With GGA-PBEsol, we obtain for Hg4MgSe4Te in Imm2, orthorhombic a volume per atom of 29.7 Å^3/atom. Calculations on CrPt5 in P4/mmm, tetragonal with MS1 yield a magnetization M of 0.20 Bohr magnetons per atom. With HSE, we obtain for Al2Ga3N3As2 in C2, monoclinic (biaxially strained by +1.5% in the (001) plane) an electron effective mass m* of 0.15 m0. Calculations on MgHgZn2Te4 in Ama2, orthorhombic with GGA-PBEsol yield a volume per atom of 30.9 Å^3/atom. With r²SCAN, we obtain for LaTaN2O in Fmmm, orthorhombic ((001) plane strained biaxially by +1.5%, remaining dimensions unchanged) a calculated E_gap of 0.92 eV. Experimentally, unstrained LaTaN2O (phase not stated) has an optical gap of 2.0 eV (powder, diffuse reflectance onset). With GGA-PBEsol, we obtain for TiNi4Ga3 in I4/mmm a volume per atom of 12.1 Å^3/atom. Calculations on RhNiCuPt2 in P3m1, trigonal (pressure: 3 GPa) with BEEF-vdW yield a near-Fermi-level density of states (DOS, window half-width ≈ 0.2 eV) of 1.235 states/eV per atom, a spin polarization P close to the Fermi level of -19.32 % and a largest local magnetic moment (spin contribution) of 0.957 μB. With GGA-PBEsol, we obtain for BaVMnP2 in I-4m2 (remark: doubtful) an enthalpy of formation of -0.86 eV atom⁻¹. With GGA-PBEsol, we obtain for TaMoIr2Co4 in Cmmm (+1.5% uniaxial strain along [001]) a volume per atom of 12.5 Å^3/atom. With r²SCAN, we obtain for Zr12Al5InN6 in P-62m an enthalpy of formation of -1.23 eV atom⁻¹. Calculations on Ni7Zn3 in C2/m, monoclinic (in the ferromagnetic phase) with HSE yield a near-Fermi-level density of states (DOS, window half-width ≈ 0.4 eV) of 0.299 states/eV per atom, a spin polarization P close to the Fermi level of -29.73 % and a largest local magnetic moment (spin contribution) of 0.844 μB. Calculations on Ir3Al3Si in R-3m with PET-OMat-S (machine-learned potential) yield a volume per atom of 15.0 Å^3/atom. Calculations on Nb3Cr in P6_3/mmc, hexagonal with GGA-PBEsol yield a lowest ω_opt(Γ) (< 0 if imaginary) of 51.71 cm^-1. With PET-OMat-S (machine-learned potential), we obtain for ordered HgS0.5Se0.5 in R3m, rhombohedral (R3m atomic arrangement with 25% mixed pairs) a volume per atom of 28.9 Å^3/atom. Calculations on KRuF6 in R-3, rhombohedral with PET-OMat-S (machine-learned potential) yield an elastic constant C44 of 5.99 GPa, a polycrystalline Poisson's ratio ν (Hill average) of 0.328, a longitudinal acoustic velocity (polycrystalline average) of 2.668 km s⁻¹, a transverse elastic wave velocity in the polycrystal of 1.350 km s⁻¹ and a θD from elastic constants of 178.8 K. Calculations on Na4GaI5 in C2/m, monoclinic with DFT-LDA yield a calculated minimum direct band gap of 3.083 eV.